Simulation summary

r²SCAN + one-dimensional multiphonon theory with HSE06 coupling predicts that interstitial Ti in 4H-SiC in P63mc (net spin 1 μB at charge +3 and 2 μB at charge +2) (remark: the carrier changes its orbital on the way; from an extrapolated curve; the repulsion is overstated; such values missed their lab check badly, and real capture can be far faster) has a hole capture cross-section σ$_{p}$ at room temperature via direct multiphonon emission, defect charge q = +2 before capture of 4.8e-20 cm².
LC-ωPBE predicts that a Si dangling bond (backed by two Si and one O) near the interface of HfO2 on Si(001) (0.4 Å into the Si from interface 1, the upper (001) face of Si against HfO2, total charge 0, reaction: Si• + HF → Si-F + H) (remark: one path at one site in one model; the released atom ends up bonded, not free; an end point may not be fully relaxed; the path dips below its start; the reactants have a lower arrangement; not checked against measurements) has a reaction energy of -0.99 eV.